Simulation summary

r2SCAN+U predicts that CaCo2F6 (P-31m) has an isochoric specific heat at 298 K of 0.712 J/(g K).
r2SCAN predicts that MgTiRhGa (F-43m) has a rms displacement along one axis at 298 K (Mg) of 0.090 Å, a rms displacement along one axis at 298 K (Ti) of 0.073 Å, a rms displacement along one axis at 298 K (Rh) of 0.073 Å and a rms displacement along one axis at 298 K (Ga) of 0.080 Å.